Simulation summary

According to r2SCAN+rVV10, Sb on Sn's site in α-SnO (P4/nmm) has an antimony Bader net charge at a total defect charge of +1 of 1.83 e.
At the r2SCAN ΔSCF on r2SCAN+rVV10 geometries level, a Ta atom (bonded to 5 F, and to O of the surface) of intact adsorbed TaF5 on α-cristobalite SiO2(101) with 4.9 Q³ silanols/nm² (adsorbed at an areal density of 0.61/nm²) (remark: not checked against measurements; less sure for a transition metal in a compound) shows an initial-state term of ΔEB(Ta 4f7/2) relative to Ta attached to 5 F in TaF5 gas of -0.39 eV.